Formula, Symmetry, Method, Result
Na3YPa2Te6, C2/m, r2SCAN+rVV10, Y 4d partial density of states at the Fermi level per eV per Y atom 0.95; Pa 6d partial density of states at the Fermi level per eV per Pa atom 0.38; Pa 5f partial density of states at the Fermi level per eV per Pa atom 2.19; Te 5s partial density of states at the Fermi level per eV per Te atom 0.003; Te 5p partial density of states at the Fermi level per eV per Te atom 0.037
Mn2Pd8Sn, C2/m, r2SCAN, Mn 3d partial density of states at the Fermi level per eV per Mn atom 0.14; Pd 4d partial density of states at the Fermi level per eV per Pd atom 0.25; Sn 5s partial density of states at the Fermi level per eV per Sn atom 0.097; Sn 5p partial density of states at the Fermi level per eV per Sn atom 0.40
Ba4ZnGa3 intermetallic, Pmm2, r2SCAN, Ba 5d partial density of states at the Fermi level per eV per Ba atom 0.86; Zn 3d partial density of states at the Fermi level per eV per Zn atom 0.011; Ga 4s partial density of states at the Fermi level per eV per Ga atom 0.022; Ga 4p partial density of states at the Fermi level per eV per Ga atom 0.67
Y2Sc2Rh intermetallic, C2/c, r2SCAN, Y 4d partial density of states at the Fermi level per eV per Y atom 1.09; Sc 3d partial density of states at the Fermi level per eV per Sc atom 0.84; Rh 4d partial density of states at the Fermi level per eV per Rh atom 0.18
magnesium rhodium antimonide (Mg3Rh4Sb), R-3m, r2SCAN, Rh 4d partial density of states at the Fermi level per eV per Rh atom 0.31; Sb 5s partial density of states at the Fermi level per eV per Sb atom 0.022; Sb 5p partial density of states at the Fermi level per eV per Sb atom 0.17
Pd2CuZn6 intermetallic, P6/mmm, r2SCAN, Pd 4d partial density of states at the Fermi level per eV per Pd atom 0.38; Cu 3d partial density of states at the Fermi level per eV per Cu atom 0.081; Zn 3d partial density of states at the Fermi level per eV per Zn atom 0.006
Fe4RuAl5 intermetallic, P4/mmm, r2SCAN, Fe 3d partial density of states at the Fermi level per eV per Fe atom 0.49; Ru 4d partial density of states at the Fermi level per eV per Ru atom 0.44; Al 3p partial density of states at the Fermi level per eV per Al atom 0.14
MoMn4Zn, F-43m, r2SCAN, Mo 4d partial density of states at the Fermi level per eV per Mo atom 0.87; Mn 3d partial density of states at the Fermi level per eV per Mn atom 0.76; Zn 3d partial density of states at the Fermi level per eV per Zn atom 0.016
strontium rhodium bismuth antimonide (Sr2Rh4Bi3Sb), P-4m2, r2SCAN, Sr 4d partial density of states at the Fermi level per eV per Sr atom 0.35; Rh 4d partial density of states at the Fermi level per eV per Rh atom 0.64; Bi 6s partial density of states at the Fermi level per eV per Bi atom 0.048; Bi 6p partial density of states at the Fermi level per eV per Bi atom 0.38; Sb 5s partial density of states at the Fermi level per eV per Sb atom 0.067; Sb 5p partial density of states at the Fermi level per eV per Sb atom 0.37
InTe2Se, P2_1/m, r2SCAN+rVV10, In 5s partial density of states at the Fermi level per eV per In atom 0.017; In 5p partial density of states at the Fermi level per eV per In atom 0.017; Te 5s partial density of states at the Fermi level per eV per Te atom 0.027; Te 5p partial density of states at the Fermi level per eV per Te atom 0.30; Se 4p partial density of states at the Fermi level per eV per Se atom 0.018
WRhIr, P21/m, r2SCAN, W 5d partial density of states at the Fermi level per eV per W atom 0.53; Rh 4d partial density of states at the Fermi level per eV per Rh atom 0.58; Ir 5d partial density of states at the Fermi level per eV per Ir atom 0.50
Ni2Ge, P-1, r2SCAN, Ni 3d partial density of states at the Fermi level per eV per Ni atom 0.39; Ge 4s partial density of states at the Fermi level per eV per Ge atom 0.061; Ge 4p partial density of states at the Fermi level per eV per Ge atom 0.18